DFT results

r2SCAN run on amorphous In-Ga oxide (In:Ga = 3:1), In atom (bonded to 5 O and 1 H; to 5 O without the defect; 1.88 Å from the defect) at interstitial H (charge -1; as H on metal; nearest metals In at 1.8 Å, In at 1.9 Å, In at 3.0 Å, In at 3.1 Å and In at 3.1 Å) (remark: not checked against measurements; a learned potential made the glass; usually not the lowest form at this charge; without the cell's charged background, about 0.2 eV higher per unit of positive charge; with the core hole its sign may differ) finished: In 1s binding energy shift without final-state effects, relative to the In average in the defect-free film = -0.15 eV, In 1s BE shift (initial state only, same atom, defective minus pristine) = -0.27 eV
r2SCAN run on amorphous In-Zn-O with In:Zn = 2:1, In atom (bonded to 5 O; 2.70 Å from the defect) at interstitial H (charge +1; as a hydroxyl; nearest metals In at 2.6 Å, In at 2.7 Å, In at 2.7 Å, Zn at 2.8 Å and In at 2.9 Å) (remark: not checked against measurements; a learned potential made the glass; includes a lasting rearrangement of the glass; without the cell's charged background, about 0.2 eV higher per unit of positive charge; with the core hole its sign may differ) finished: In 1s binding energy shift without final-state effects, relative to the In average in the defect-free film = 0.20 eV, In 1s BE shift (initial state only, same atom, defective minus pristine) = 0.02 eV